Computed values

| formula | symmetry | case | theory | volume [Å³/atom] |
|---|---|---|---|---|
| monoclinic CdIn2SnSb4 | Cm, No. 8 | biaxial ε∥ = +0.75%, (001) plane | GGA-PBEsol | 34.8 |